Calculated properties

When an O2 molecule at an interstitial site in amorphous InGaZnO with an In:Ga:Zn ratio of 1:1:2 (void-adjacent site where it sits as triplet O2 in charge state 0, neither O bonded to a metal) is calculated with DD-PBE0 (remark: a learned potential made the glass; not checked against measurements, and a related check on crystals missed; one site in one model), the (0/-) CTL below the CBM is 1.06 eV. We ran (RPA+rSE)@PBEsol//r2SCAN+rVV10 on the reaction Cl(surface) + HF(g) → F(surface) + HCl(g) on Cl-capped Si(100)-(2×1) dimer surface, one Cl per dimer atom, after F substitution of 5.1 Cl per square nanometre (in-plane supercell area: 1.18 nm2) (remark: r2SCAN+rVV10 missed its lab check on metals) and found that its ΔE_r averaged over coverage from 0 to this value is -0.25 eV. We ran r²SCAN on an O atom (bonded to 3 In and 1 Zn; 2.62 Å from the defect) at an O vacancy holding two H (charge +2; as one H on metal and a hydroxyl; the missing O was bonded to 3 In and 1 Ga; nearest metals Ga at 1.8 Å, In at 2.3 Å, In at 2.3 Å, In at 2.3 Å and In at 3.5 Å) in amorphous In-Ga-Zn-O (In:Ga:Zn = 5:1:3) (remark: not checked against measurements; a learned potential made the glass; without the cell's charged background, about 0.2 eV higher per unit of positive charge; with the core hole its sign may differ) and found that its O 1s binding energy shift in the initial-state approximation, relative to the O mean in the pristine film is 0.09 eV and its initial-state oxygen 1s core-electron binding energy minus that of the same atom without the defect is 0.28 eV. We ran RPBE on interstitial N in Pd2Al3 (P-3m1) (remark: not checked against measurements; a host atom left its site as it relaxed) and found that its formation energy relative to the most stable N site in the extreme Pd-rich limit, where a native defect has zero formation energy is 0.00 eV, its formation energy relative to the most stable N site in the extreme Al-rich limit, where a native defect has zero formation energy is 0.65 eV and its formation energy relative to the most stable N site, at the midpoint of the chemical potential range is 0.22 eV. When one added water molecule (whole or as two hydroxyls) in amorphous In-Ga oxide (In:Ga = 3:1) (at a site beside a void where it rests at charge 0 as two hydroxyls, with O bonded to In at 2.15 Å, In at 2.24 Å, In at 2.39 Å, and O bonded to In at 2.24 Å, In at 2.27 Å, Fermi level at the conduction band minimum, against water vapour) is calculated with HISS (remark: a learned potential made the glass; not checked against measurements, and a related check on crystals missed; without dispersion; one site in one model), the formation energy of the defect in the 0 charge state is -0.69 eV. When thermal ALD of MoSi2 on Si-terminated tetragonal MoSi2(112) using Mo(C6H6)2 and then SiH4 (doses: 10 Pa for 2 s then 100 Pa for 10 s, with 5 s purges) is calculated with a mean-field microkinetic model on rev-vdW-DF2 (worse than guessing on published processes) (remark: this model missed its lab check; the model has no sink for the precursor's carbon, so any that stays limits growth; saturation is unsure, as dense layers rebuild the surface; self-limited growth, with solid SiC favoured), the net areal density of Mo atoms added per cycle at 300 °C is 0.20 atoms/nm² and the net areal density of Si atoms added per cycle at 300 °C is 0.40 atoms/nm². We ran PBEsol + Boltzmann transport on fcc Cu(110) with one adsorbed F atom per cell (108 Å² surface cell) (remark: the same calculation in r2SCAN missed its lab check) and found that its non-specularity 1 − p of electron scattering (0 if specular) is 0.192, its resistivity increase due to surface scattering times film thickness, per surface, for thick films, averaged over the direction of current flow is 2.51 μΩ cm nm, its dρ/d(1/t) per surface in the thick-film limit, J ∥ [1-10] is 1.73 μΩ cm nm, its dρ/d(1/t) per surface in the thick-film limit, J ∥ [001] is 3.30 μΩ cm nm, its diffuse scattering cross section per defect is 8.6 Å² and its defect-induced increase in the resistivity-thickness product, scaled to a defect density of 1 nm⁻² is 1.13 μΩ cm nm. We ran LAK on r2SCAN geometries on an O atom (bonded to 1 In, 1 Ga and 1 Zn; 3.89 Å from the defect) at interstitial H (charge -1; as a hydroxyl; nearest metals In at 2.4 Å, In at 2.5 Å, Zn at 2.6 Å, Zn at 2.8 Å and Ga at 3.1 Å) in low-density amorphous InGaZnO4 (5.24 g/cm³) (remark: such values missed their lab check; a learned potential made the glass; metals trap two of the electrons, and in HSE06 such forms are almost never as stable as charge +1; includes a lasting rearrangement of the glass) and found that its ¹⁷O quadrupole coupling C_Q (eQV_zz/h) is 4.24 MHz.